Computed values

| Formula | Space group | Case | Method | Surface formation energy [J m⁻²] |
|---|---|---|---|---|
| PbBi2V2MoO12 | P-4 | (1 1 2) slab | r2SCAN | 0.40 |
| Heusler Co2MnSi | - | (3 3 1) slab | r2SCAN | 2.65 |